DFT results

When Rb2Cd2Si2O7 (space group P-31m, No. 162) is calculated with r²SCAN, the Rb 4p orbital occupancy per atom is 5.9, the mean energy of the filled rubidium 4p states measured from the valence band edge is -9.57 eV, the Cd 4d orbital occupancy per atom is 9.9, the mean energy of the filled cadmium 4d states measured from the valence band edge is -6.40 eV, the Si 3p orbital occupancy per atom is 0.9 and the mean energy of the filled silicon 3p states measured from the valence band edge is -4.02 eV.